According to r²SCAN, MgAg2Au2 (C2/m) has a states at the Fermi level of 0.27 per eV per atom. According to r²SCAN+U+rVV10, VLiH4P4O14 (P-1) has an energy above hull of 13 meV/atom and a density of 2.73 g/cm³. At the r²SCAN level, CuTi3N (Cmcm) shows an absorption of a small sphere in water (400 to 700 nm) of 17 μm²/μm³ and an absorption of a small sphere in water (700 to 1350 nm) of 4.5 μm²/μm³. According to r²SCAN, ZnNi9La2 (Cmmm) has a mean Bader charge (La) of 1.43 e, a mean Bader charge (Ni) of -0.32 e and a mean Bader charge (Zn) of 0.02 e. According to r²SCAN+U, VCr2MnO6 (P1) has an electron mass (at 13° from [1−11]) of 3.1 m_e, an electron mass (at 18° from [1−1−1]) of 4.3 m_e and an electron mass (at 6° from [11−1]) of 6.5 m_e. According to r²SCAN+U, RbFeH2P2O6 (P6_3mc) has a mean spins with what they induce (Fe) of 5 μB. At the r²SCAN level, PdRuLa4 (C2/c) shows a states at the Fermi level per eV per atom of its element (La 5d) of 0.92, a states at the Fermi level per eV per atom of its element (La 4f) of 0.094, a states at the Fermi level per eV per atom of its element (Ru 4d) of 0.42 and a states at the Fermi level per eV per atom of its element (Pd 4d) of 0.15. According to r²SCAN+rVV10, PaRb2CsS4 (C2/m) has an energy above hull of 3 meV/atom, a cohesive energy of 4.40 eV/atom, a density of 4.40 g/cm³ and a formation energy with spin-orbit coupling of -1.708 eV/atom. At the r²SCAN level, Sr3Ir2O7 (P2/c) shows a bulk over shear modulus of 2.87, a longitudinal sound speed of 5.31 km/s, a transverse sound speed of 2.59 km/s, a mean sound speed of 2.91 km/s, a Debye temperature of 366 K and a minimum lattice thermal conductivity of 1.0 W/(m K). According to r²SCAN+rVV10, the Mössbauer hyperfine parameters of 121Sb in TlFr2SbBr6 (Fm-3m) has an isomer shift against InSb (Sb) of -9.34 mm/s and a quadrupole coupling (Sb) of 0.00 mm/s. According to r²SCAN, IrSrBa14 (Imm2) has a field gradient Vzz (Sr) of 2.22 ×10²¹ V/m², a field gradient's asymmetry (Sr) of 0.76, a quadrupole coupling size (Sr) of 16.3 MHz and a highest NQR line (Sr) of 2.59 MHz. At the r²SCAN level, Eu2FeH6 (Fm-3m) shows a magnetic moment of 1.6 μB per atom. At the HSE06 level, ScCeNa2Cl8 (P2/m) shows a theoretical least direct gap of 4.18 eV. At the r²SCAN level, PaAgLi2S4 (P2/m) shows a formation energy of -1.4 eV per atom. According to HSE06, MnNb4O12 (P1) has a theoretical band gap of 3.4 eV. At the r²SCAN level, the Mössbauer hyperfine parameters of 121Sb in TaSrSbO6 (P-31c) shows an isomer shift against InSb (Sb) of 8.09 mm/s, a quadrupole coupling (Sb) of -0.51 mm/s, a field gradient Vzz (Sb) of 1.17 ×10²¹ V/m² and a field gradient's asymmetry (Sb) of 0.00. According to r²SCAN, SnGa3Ni4Sr2 (P-4m2) has a nearest neighbours (Ni–Ga) of 2.42 Å, a nearest neighbours (Ni–Sn) of 2.55 Å and a nearest neighbours (Sr–Ni) of 3.18 Å. According to r²SCAN+rVV10, SrBa2Sb2 (P2_1/c) has a bulk modulus of 26 GPa. According to r²SCAN+rVV10, Ba2AgN (Cmcm) has an interband ε2 (0.5 eV) of 6.0, an interband ε2 (0.75 eV) of 5.6, an interband ε2 (1 eV) of 8.2, an interband ε2 (1.25 eV) of 8.2, an interband ε2 (1.5 eV) of 10 and an interband ε2 (2 eV) of 15. According to r²SCAN, AlPdTi2 (P4/mmm) has a magnetic moment of 0.0 μB per atom. According to r²SCAN, ZnCu3Sr2Sb4 (P-4m2) has an absorption of a small sphere in water (400 to 700 nm) of 12 μm²/μm³ and an absorption of a small sphere in water (700 to 1350 nm) of 8.4 μm²/μm³. At the r²SCAN level, ScTi5Fe6 (Immm) shows an interband ε2 (3 eV) of 32 and an interband ε2 (5 eV) of 11. At the r²SCAN+rVV10 level, TiS3 (P21/m) shows an electron mass (along b) of 0.42 m_e, an electron mass (at 10° from a) of 1.5 m_e and an electron mass (at 10° from the normal to the ab plane) of 3.1 m_e. According to r²SCAN+U, VY2O5 (C2/c) has a mean Bader basin volume (Y) of 12.7 Å³, a mean Bader basin volume (V) of 8.6 Å³ and a mean Bader basin volume (O) of 15.7 Å³.